Computed values

La2Ge2Bi (space group #127) by r²SCAN+rVV10 -> reflectance at a wavelength of 450 nm 52 %, reflectance at a wavelength of 550 nm 56 %, reflectance at a wavelength of 633 nm 55 %, reflectance at a wavelength of 650 nm 54 %
InNiNb (space group #107) by r2SCAN -> reflectance at a wavelength of 450 nm 50 %, reflectance at a wavelength of 550 nm 56 %, reflectance at a wavelength of 633 nm 50 %, reflectance at a wavelength of 650 nm 49 %
La2ScIr3Ge4 (space group P-4m2) by r2SCAN -> reflectance at a wavelength of 450 nm 44 %, reflectance at a wavelength of 550 nm 44 %, reflectance at a wavelength of 633 nm 48 %, reflectance at a wavelength of 650 nm 49 %
Pt5NbMg4 (space group #123) by r2SCAN -> reflectance at a wavelength of 450 nm 57 %, reflectance at a wavelength of 550 nm 63 %, reflectance at a wavelength of 633 nm 66 %, reflectance at a wavelength of 650 nm 66 %
Co4FeTi5 (space group #123) by r2SCAN -> reflectance at a wavelength of 450 nm 53 %, reflectance at a wavelength of 550 nm 50 %, reflectance at a wavelength of 633 nm 50 %, reflectance at a wavelength of 650 nm 50 %
Zn11Sc3 (space group #71) by r2SCAN -> reflectance at a wavelength of 450 nm 48 %, reflectance at a wavelength of 550 nm 53 %, reflectance at a wavelength of 633 nm 58 %, reflectance at a wavelength of 650 nm 59 %
AlZn3Au4Ca2 (space group #115) by r2SCAN -> reflectance at a wavelength of 450 nm 65 %, reflectance at a wavelength of 550 nm 75 %, reflectance at a wavelength of 633 nm 76 %, reflectance at a wavelength of 650 nm 76 %
VFeSe2 (space group #115) by r²SCAN+rVV10 -> reflectance at a wavelength of 450 nm 38 %, reflectance at a wavelength of 550 nm 34 %, reflectance at a wavelength of 633 nm 30 %, reflectance at a wavelength of 650 nm 30 %
TmTe3 (thulium tritelluride) (space group #63) by r²SCAN+rVV10 -> reflectance at a wavelength of 450 nm 26 %, reflectance at a wavelength of 550 nm 51 %, reflectance at a wavelength of 633 nm 65 %, reflectance at a wavelength of 650 nm 66 %
Zn2Cu2Ca (space group #139) by r2SCAN -> reflectance at a wavelength of 450 nm 70 %, reflectance at a wavelength of 550 nm 84 %, reflectance at a wavelength of 633 nm 86 %, reflectance at a wavelength of 650 nm 85 %
SnScLa (space group #129) by r2SCAN -> reflectance at a wavelength of 450 nm 45 %, reflectance at a wavelength of 550 nm 48 %, reflectance at a wavelength of 633 nm 46 %, reflectance at a wavelength of 650 nm 46 %
In2Au2CaBa (space group #164) by r2SCAN -> reflectance at a wavelength of 450 nm 54 %, reflectance at a wavelength of 550 nm 63 %, reflectance at a wavelength of 633 nm 56 %, reflectance at a wavelength of 650 nm 56 %
Ca8Mg2Ir (space group C2/m) by r2SCAN -> reflectance at a wavelength of 450 nm 52 %, reflectance at a wavelength of 550 nm 59 %, reflectance at a wavelength of 633 nm 63 %, reflectance at a wavelength of 650 nm 64 %
Zn3AgPd (space group #11) by r2SCAN -> reflectance at a wavelength of 450 nm 54 %, reflectance at a wavelength of 550 nm 77 %, reflectance at a wavelength of 633 nm 78 %, reflectance at a wavelength of 650 nm 78 %
Sn3WNb12 (space group #47) by r2SCAN -> reflectance at a wavelength of 450 nm 55 %, reflectance at a wavelength of 550 nm 59 %, reflectance at a wavelength of 633 nm 62 %, reflectance at a wavelength of 650 nm 62 %
Sn5Y2 (space group #59) by r2SCAN -> reflectance at a wavelength of 450 nm 55 %, reflectance at a wavelength of 550 nm 60 %, reflectance at a wavelength of 633 nm 62 %, reflectance at a wavelength of 650 nm 63 %